Calculated properties

| Crystal | Symmetry | System | Theory | Remark | Result |
|---|---|---|---|---|---|
| IrF6 adsorbed on Ir(211) precovered with 7.3 CO per nm² | - | 1.09 nm² cell | rev-vdW-DF2 | this method missed its lab check on clean surfaces; the layer has a lower arrangement that the search missed | E_ads (negative if bound) -2.54 eV |
| (110) face of bare tantalum | - | ordered monolayer of the phosphonic acid C12H27O3P (R-PO(OH)2 → RPO3H* + ½ H2, R = dodecyl) | rev-vdW-DF2 | not checked against measurements; a small difference, which magnifies errors | energy change per molecule added on taking the packing density from 3.72 to 4.35 per nm² (negative if energy is released) -3.5 eV; energy change per molecule added on taking the packing density from 4.35 to 5.21 per nm² (negative if energy is released) -3.7 eV |
| indium gallium oxide (amorphous, 3 In per 1 Ga) | - | O atom (bonded to 3 In and 1 Ga; 2.66 Å from the defect) at an O vacancy holding two H (charge 0; as two H on metals; the missing O was bonded to 4 In; nearest metals In at 2.2 Å, In at 2.2 Å, In at 2.2 Å, In at 2.4 Å and In at 3.7 Å) | r2SCAN | not checked against measurements; a learned potential made the glass; with the core hole its sign may differ | initial-state contribution to the O 1s binding energy shift from the average over O atoms in the defect-free film 0.55 eV; initial-state O 1s core-level shift (CLS) from the same atom's binding energy in the pristine structure 0.22 eV |
| hafnium oxide (HfO₂) | Pca2₁, no. 29 | fluorine atom occupying an oxygen lattice site adjacent to a strontium atom occupying a hafnium lattice site, charge 0, spin 1/2, on the O site with 3 Hf at a mean 2.10 Å, about C1 symmetry, nucleus: Hf with 7 O at 2.02 to 2.27 Å, 2.08 Å from the atom with the most spin | DD-PBE0 on HSE06 geometries | this charge is never the stable one; the electron may be partly the host's own; the isotropic part lacks core polarization | Hf-177 isotropic HFCC -24.8 MHz; dipolar ¹⁷⁷Hf hyperfine coupling constant T (A∥ = a_iso + 2T) -0.77 MHz |
| an O vacancy with added NH near the interface of amorphous HfO2 on amorphous In2O3 | - | 2.4 Å into the amorphous In2O3 from interface 1 | HISS | one site in one model; a metastable level in HSE06; the glass itself may hold the carrier; the passivant doesn't stay bonded at the defect; the defect moves or rebonds away from this site; includes a wider rearrangement of the stack; the same calculation in HSE06 missed its lab check | ε(+5/+4) − E_VBM, a-In₂O₃ 2.06 eV |
| monoclinic ZrO₂ | - | tantalum atom occupying a zirconium lattice site, net magnetization 0 μB (q = +1), 1 μB (q = 0) | r2SCAN | from an extrapolated curve; such barriers missed their lab check, and real ones can be far lower | classical electron trapping barrier from configuration-coordinate potential energy curves, defect charge +1 before capture 0.03 eV; ΔE_b for e⁻ capture (Marcus), initial charge state +1 0.04 eV |
| 4H-SiC(0001) surface functionalized with one OH at each top-layer Si site | - | C atom (in CHF2; bonded to H and 2 F, and to O of the surface) of reacted CF2 (turned into CHF2 (with H from the slab, on O)), coverage 1.02 × 10¹⁴ cm⁻² | r2SCAN+rVV10 | an idealized termination; other products may be lower | bond length d(C-H) 1.09 Å; shortest C–F bond length 1.36 Å; maximum bond distance r_max(C–F) 1.38 Å; C–O(surf) bond length 1.34 Å; height relative to the topmost heavy atom of the surface before adsorption 1.2 Å |
| gas-phase dissociative electron attachment e⁻ + AsMe2(OSiMe3) → AsMe2 + OSiMe3⁻ | - | - | r2SCAN-D4//ωB97X-D3(BJ) | not checked against measurements | reaction threshold energy from thermochemistry at 0 K 0.76 eV |
| Mo | Im-3m, no. 229 | ordered alloy with gallium at a site fraction x = 1/16 on the molybdenum sublattice, Mo₁₅Ga (Pm-3m), neutral cell, [100] uniaxial tension with lateral and shear stresses relaxed | r2SCAN | - | strain energy at 15% tensile strain 245.9 meV atom⁻¹; strain energy at 17.5% tensile strain 298.9 meV atom⁻¹ |
| monoclinic Ga₂O₃ | - | beryllium atom occupying a gallium lattice site adjacent to a hafnium atom occupying a gallium lattice site, charge +1, spin 1/2, on the Ga site with 4 O at a mean 1.84 Å and the Ga site with 6 O at a mean 2.00 Å, about C1 symmetry, nucleus: Hf with 6 O at 2.02 to 2.13 Å, part of the defect, 4.68 Å from the atom with the most spin | r2SCAN on HSE06 geometries | the isotropic part lacks core polarization | Hf-177 isotropic HFCC 0.06 MHz; dipolar ¹⁷⁷Hf hyperfine coupling constant T (A∥ = a_iso + 2T) 0.04 MHz |
| gas-phase ion-pair formation e⁻ + Mo(C4H6)(CO)2 → Mo(CO)2⁻ + 1,3-C4H6⁺ + e⁻ | - | ligand: butadiene | CCSD(T)//ωB97X-D3(BJ) | not checked against measurements | reaction threshold energy from thermochemistry at 0 K 10.71 eV |
| Li+Al co-substituted ZnO in the zinc blende structure (cation site fractions: Li 16.7%, Al 16.7%) | - | zero external stress, random alloy modelled by one Zn₃₂Li₈Al₈O₄₈ SQS | r2SCAN+rVV10 | not checked against measurements | unit-cell edge length a 4.465 Å |